DFT-r2SCAN run on N4 Nb1 Ti1 Zr2 (P-6m2), (11-20) face, film thickness 7.6 Å finished: mean distance to the nearest neighbour = 2.091 Å, distance between the film's outermost nuclei = 6.143 Å, shortest distance between two atoms = 1.964 Å
r2SCAN+D3(BJ) run on Nb1 S4 W1 (Cm), free-standing 2D crystal, N = 2 layers finished: mean distance to the nearest neighbour = 2.417 Å, height between the outermost atoms = 9.188 Å, mean spacing of the layers = 6.058 Å